Simulation summary

* Mg2Ag3In [Cmmm]: r²SCAN principal component of the electric field gradient at the indium site -2.85 ×10²¹ V/m², quadrupole asymmetry parameter for indium 0.72, magnitude of the In quadrupole coupling constant 53.3 MHz, highest In NQR frequency 8.49 MHz
* BaCaCu2P2 [P-3m1]: r²SCAN principal component of the electric field gradient at the phosphorus site -1.99 ×10²¹ V/m², quadrupole asymmetry parameter for phosphorus 0.00
* GaMo₄Te₈ [No. 216]: r2SCAN+rVV10 principal component of the electric field gradient at the gallium site 0.36 ×10²¹ V/m², quadrupole asymmetry parameter for gallium 0.57, magnitude of the Ga quadrupole coupling constant 1.49 MHz, highest Ga NQR frequency 0.783 MHz, principal component of the electric field gradient at the molybdenum site -2.18 ×10²¹ V/m², quadrupole asymmetry parameter for molybdenum 0.65
* Sc3AgGa12 [P4/mmm]: r²SCAN principal component of the electric field gradient at the silver site 1.76 ×10²¹ V/m², quadrupole asymmetry parameter for silver 0.00